MnSc2FeO6 [R-3]
functional: r²SCAN
remark: not the ground state
calculated E_gap: 0.0 eV

Pt4S6TeSe [Cm]
functional: HSE06+D3(BJ)
calculated E_gap: 0.6 eV

(11-20) Mg2HgZn2Se5 surface [R3m], t_film = 6.2 Å
functional: r²SCAN
calculated E_gap: 2.1 eV

ordered AtBr2.5Cl0.5 [Cm]
functional: RS-DDH
calculated E_gap: 1.5 eV

ScAgW2O8 [I-4m2]
functional: B3PW91
calculated E_gap: 3.4 eV

Al2SiS [I-42d], (110) surface, 3.9 Å film
functional: WC
calculated E_gap: 1.4 eV

Rh3Pt [I4/mmm], (100) surface, 9.5 Å film
functional: HISS
calculated E_gap: 0.0 eV

TiNbMo4Ru2 [R-3m], (10-10) surface, 5.1 Å film
functional: HSE12s
calculated E_gap: 0.0 eV

(110) ZrNiGe half-Heusler surface, t_film = 8.2 Å
functional: r2SCAN+rVV10
remark: doubtful: the gap is so narrow that the bands may be crossed or inverted
calculated E_gap: 0.1 eV

(0001) Fe3Ir surface [R-3m], t_film = 5.1 Å
functional: HSE06
calculated E_gap: 0.0 eV

Sc3Cu [Pnma]
functional: HSE06
calculated E_gap: 0.0 eV

Na2HgSnSe4 [I-4]
functional: LDA
calculated E_gap: 1.0 eV